Q: What does DFT-r2SCAN give for a Si dangling-bond defect (nearest neighbors: two O, one Si) near the Si0.75Ge0.25(110)/SiO2 interface with the Si0.75Ge0.25 epitaxially strained to Si (1.4 Å into the amorphous SiO2 from interface 1, total charge 0, reaction: Si-F + H2O → Si-OH + HF) (remark: one path at one site in one model; an end point may not be fully relaxed; more than one step, with one saddle converged; the reactants have a lower arrangement; not checked against measurements)?
A: The Ea,fwd is 0.54 eV.

Q: What does RPBE//rev-vdW-DF2 give for the reaction Rh(MeCp)(chd)* → Rh(cyclo[CH2CHCHCHCHCH])(MeCp)* + H* on Rh(111) precovered with 10.2 H per nm² (1.57 nm² cell, chd: 1,3-cyclohexadiene) (remark: the reactant is unbound in this method, so this means little)?
A: The barrier height from the adsorbed reactant to the transition state is 0.79 eV.

Q: What does DFT-HSE06 give for Mg at the Si position complexed with H in an interstitial position in beta-Si3N4 (M_tot = 1 μ_B at q = -2, M_tot = 0 μ_B at q = -3) (remark: one charge is never the lowest (negative U); it has rearranged away from the named sites; the pair isn't bound at some charges; such energies were too low in their lab check)?
A: The vertical photoluminescence energy for electron capture at charge -2 is 0.28 eV, the Franck-Condon photoionization energy for electron release from charge -3 is 4.16 eV, the vertical emission energy for recombination of a valence band hole with the defect in charge state -3 is 1.61 eV and the vertical absorption energy for exciting a valence band electron to the defect at charge -2 is 5.49 eV.

Task: estimate the ωB97X-D3(BJ) result for the gas-phase oxidative addition NbHCp2 + NH3 → NbH2(NH2)Cp2.
Answer: activation entropy at 298 K and 1 bar relative to the separated reactants on the singlet surface -163.3 J/(mol K) and ΔE_ZPE (singlet TS minus separated reactants) 0.3 kJ/mol

Q: What does r2SCAN+rVV10 give for the reaction Si-O + NH3 → Si-NH2 + H-O of one molecule with one Si-O bond in Zn2SiO4 in non-crystalline form (attack on Si with 4 O ligands, at one bond of length 1.6 Å selected for a low TS, leaving O attached to 1 Si and 1 Zn at 109° relative to the bond) (remark: barely checked against measurements; a learned potential made the glass; other bonds change too; probably about 0.2 eV too low, to judge by coupled cluster on molecules; the search is unsure in glasses with a metal; includes the molecule's move from another atom, where it may react more easily; leaves out any barrier to the bond's final parting)?
A: The energy barrier relative to the most stable pre-reaction complex at the bond is 1.11 eV.

Q: What does rev-vdW-DF2 give for an untwisted (0°) bilayer of MgCl2 atop SnS2 with the stacking sequence AbC AbC (registry given bottom first, anions in caps, strained to a shared lattice constant a) (remark: not checked against measurements)?
A: The energy of the valence band top measured from the vacuum level above is -6.793 eV and the CBM vs. vacuum (top surface) is -5.306 eV.

Task: estimate the HISS result for Al substituting for Hf near the a-HfO2/a-Al2O3 interface (1.6 Å into the amorphous HfO2 from interface 2, at a site bonded to 7 O, Fermi level at the VBM of amorphous HfO2, against fcc Al and hcp Hf) (remark: one site in one model; includes a wider rearrangement of the stack; not converged with the cell's size; a hybrid's energy for a metal is a doubtful reference; not checked against measurements).
Answer: formation energy, charge state -1 4.99 eV

Task: estimate the DFT-r2SCAN result for N at the O position complexed with Zn at the Sn position in rutile SnO2 (charge +2, C1 symmetry, local vibrational mode: the 2nd highest of 2 found about its light atoms, an asymmetric O-N-O stretch).
Answer: mode kinetic energy fraction on the defect N 0.49, fractional contribution to the kinetic energy of the mode from one oxygen atom located 1.38 Å from the defect nitrogen 0.16, fractional contribution to the kinetic energy of the mode from one oxygen atom located 1.36 Å from the defect nitrogen 0.11 and angle between the c axis and the displacement of the defect N atom 44 °

Q: What does HSE06-D3(BJ)//r2SCAN+rVV10 give for the ligand transfer F* + AlCl(CH3)2 → CH3* + AlFCl(CH3), which hands CH3 to a top Al atom (originally bonded to 6 F; already with 1 CH3 in place of as many F) on α-AlF3(01-12) at the hexacoordinated surface site (cell area 1.92 nm²) (remark: r2SCAN+rVV10 missed its lab check on barriers; a lower path may exist; the product has a lower form)?
A: The overall activation barrier including product desorption (maximum energy increase from any state to a subsequent one) is 4.19 eV.

Task: estimate the DFT-r2SCAN result for B substituted for Si at the coincidence heterointerface between (110)-oriented tetragonal MoSi2 and (110)-oriented bcc Ta (in place of silicon at 0.2 Å from the interface, solute coverage of one atom per 1.06 nm², 3 surface cells matched to 7, twisted by 24.7°, tantalum under 1.4% and -3.1% strain) (remark: not checked against measurements; an idealized interface, with no sites tried inside the Ta; the solute relaxes over 1 Å off that site).
Answer: E_seg relative to a substitutional site in bulk MoSi2 (negative if bound) -0.22 eV

Task: estimate the HSE06 ΔSCF on r2SCAN+rVV10 geometries result for a C atom (in C12H29N3Ta; bonded to N and 3 C) of the adsorbed product of the step O-H* + Ta(NtBu)(NEt2)3 → O-Ta(NtBu)(NEt2)2* + HNEt2 on amorphous Ta2O5 with 4.7 OH per nm² (coverage 0.79 per nm²) (remark: its lab check passed, but had no case like this; one small patch, and a learned potential made the glass; the surface is metastable, as it has a lower form; the product may have lower forms).
Answer: BE(C 1s) relative to E_vac of the surface prior to adsorption (single-line experimental calibration) 289.94 eV

Q: What does rev-vdW-DF2//r2SCAN+rVV10 give for the etch step (*O)3Si(CH3) + HF(g) + NH3(g) → (*O)2SiF(CH3) + *OH + NH3(g) (HF breaking the Si-O back bond, with NH3 as the proton's relay) on α-cristobalite SiO2(101) with 4.9 Si-CH3 per 100 Å² (in-plane cell area of 1.63 nm²) (remark: not checked against measurements)?
A: The E(slab with both reactants co-adsorbed) − E(slab) − ΣE(isolated molecules) is -0.97 eV, the reaction energy from separated reactants to separated products is 0.08 eV, the energy of reaction for the most favourable site examined, with reactants and products at infinite separation is -0.42 eV and the ΔE_rxn from isolated reactants to adsorbed products (before desorption) is -0.09 eV.

Q: What does DFT-r2SCAN give for O interstitial in amorphous In-Ga-Zn-O (In:Ga:Zn = 1:3:2) (where the defect of charge 0 is a peroxide species, first O coordinated to Ga at 1.92 Å and Zn at 2.12 Å, second to Ga at 1.89 Å and Zn at 2.00 Å, EF at the bottom of the conduction band, with respect to 1/2 O2) (remark: a learned potential made the glass; not checked against measurements, and a related check on crystals missed; one site in one model; includes a lasting rearrangement of the glass)?
A: The formation energy of the defect in the -2 charge state is -1.17 eV.

Q: What does rev-vdW-DF2 give for Si2Cl6/Si-terminated NbSi2(10-12) with an Br precoverage of 5.2 nm⁻² (A = 1.53 nm²) (remark: this method missed its lab check on clean surfaces; the surface itself rearranges)?
A: The surface binding energy of the adsorbate, Eb (negative if bound) is -0.55 eV and the change in adsorption energy relative to the clean surface (positive = weaker binding) is -0.02 eV.

Q: What does RPBE ΔSCF on r2SCAN+rVV10 geometries give for a W atom (in Cl4W; bonded to 4 Cl, and to 2 O of the surface) of reacted WCl5 (split into Cl4W (on Mo and O) and Cl (on Mo)) on (110) surface of molybdenum with a 2×1 superstructure of oxygen in threefold hollows at half-monolayer coverage (surface concentration Γ = 0.89 nm⁻²) (remark: its lab check passed, but had no case like this; its calibration, in a metal, may not carry over; other products may be lower; about the mean of a spin-split line; less sure for a transition metal in a compound)?
A: The W 4f7/2 core-level binding energy relative to EF (calibrated against one experimental peak) is 32.76 eV.

Q: What does DFT-HSE06 give for an O vacancy with 2 N in place of 2 O beside it near the interface of amorphous Al2O3 on amorphous In3GaZn2O8 (0.4 Å into the amorphous In3GaZn2O8 from interface 1) (remark: one site in one model; involves a charge at which two N have bonded as N2 or its anion; this method missed its lab check)?
A: The isotropic 14N hyperfine splitting constant of the atom bearing the most spin density, in the +5 charge state is 18.4 MHz.

Q: What does HSE06 on r2SCAN geometries give for MgZnO2 (Pmc21) with F on 6.25% of the O sites (2.6×10²¹ cm⁻³) (ordered alloy, periodic array of neutral dopants, site beside 2 Mg and 2 Zn, at the undoped r2SCAN lattice, site symmetry m, no spin-orbit coupling) (remark: not checked against measurements)?
A: The calculated undoped host band gap is 3.845 eV.

Q: What does PBEsol (partly with r2SCAN force constants) + T-matrix and Boltzmann transport give for Cu in an interstitial position in GaSb (net charge +1 per defect, number density 1 x 10^20/cm^3, scattering by free charge carriers excluded) (remark: the same calculation in r2SCAN missed its lab check on dopants that give free carriers; the defect's scattering is probably a little low; the host's gap nearly or wholly closes in this functional)?
A: The κ_lat at room temperature with boundary scattering (L = 20 nm) is 3.33 W/mK, the κ_lat at room temperature with boundary scattering (L = 100 nm) is 6.50 W/mK and the κ_lat at room temperature with boundary scattering (L = 1000 nm) is 12.1 W/mK.

Q: What does DFT-HSE06 give for Ga at the Ge position in rutile GeO2 (charge 0, spin 1/2, about Cs symmetry, nucleus: Ga with 6 O at 1.88 to 2.06 Å, part of the defect, 2.06 Å from the atom with the most spin)?
A: The nuclear quadrupole coupling constant (NQCC) of gallium-69 is -13.0 MHz, the asymmetry parameter of the electric-field-gradient (EFG) tensor is 0.76, the spin density integrated over the atom's Voronoi cell is -0.006 electrons, the Ns↑ − Ns↓ in the atom's PAW sphere is -0.002 electrons, the site-projected net spin of p character (PAW sphere) is -0.005 electrons and the d contribution to the site's PAW-sphere spin magnetisation is -0.001 electrons.

Task: estimate the HSE06 on r2SCAN geometries result for Mo_i in amorphous GeS2 (cell average, taking the minimum-energy configuration from each cell) (remark: not checked against measurements; a learned potential made the glass; the guest binds to a flaw of the glass in some cells; this method may prefer other sites; inside a band).
Answer: (4+/3+) defect level above the top of the valence band -0.93 eV

Task: estimate the DFT (LDA) result for Pca2₁ Hf0.5Zr0.5O2 with an uncompensated oxygen-vacancy concentration of 1.56% of the O sublattice (ε = 0% (biaxial), (001) film, Hf16Zr16O63 SQS supercell, uniform P reversal along the tetragonal-mediated path) (remark: not checked against measurements).
Answer: polarization reversal barrier 60.2 meV per formula unit, end-point energy difference of the switching path (final minus initial) at fixed dopant arrangement -0.3 meV per formula unit and ½ΔP on switching, c-axis component 57.7 μC/cm²

Task: estimate the DFT-HSE06 result for Zr at the Zn position in cubic ordered Mg0.25Zn0.75Se (P-43m, #215) (alloy with ordered site occupancies).
Answer: 0–0 transition energy for hole capture starting from charge state +1 1.41 eV, dFC (hole capture, initial charge state +1) 0.37 eV, avg. phonon energy (h⁺ capture at q = +1) 26 meV, Huang–Rhys factor S (lower bound, hole capture, q = +1) 14.1, classical activation energy for non-radiative capture of a hole by the defect with charge +1 0.72 eV and emission peak energy for radiative hole capture in charge state +1 1.03 eV

Q: What does rev-vdW-DF2 give for the reaction N2H4* → NH2NH* + H* on Ru(0001) precovered with 1.3 chd per nm² (1.59 nm² cell, chd: 1,3-cyclohexadiene) (remark: the search may have missed a lower arrangement of the layer)?
A: The N–H distance in the transition state, breaking bond is 1.50 Å, the transition-state imaginary-mode wavenumber with immobile slab atoms, sign dropped is 1226 cm⁻¹, the net charge on the adsorbate at the saddle point (Bader partitioning) is -0.21 e and the ZPE difference between transition state and initial state is -0.26 eV.

Task: estimate the DFT-HSE06 result for N on O's site in ZrSiO4 (I41/amd) (charge +3, spin 1, about C1 symmetry, nucleus: Si with 4 O at 1.58 to 1.77 Å, 2.41 Å from the atom with the most spin) (remark: this charge is never the stable one; a lower, rearranged state exists; the isotropic part lacks core polarization).
Answer: isotropic hyperfine constant a(²⁹Si) -21.3 MHz and ²⁹Si anisotropic hyperfine parameter b (with A∥ = a + 2b) -2.37 MHz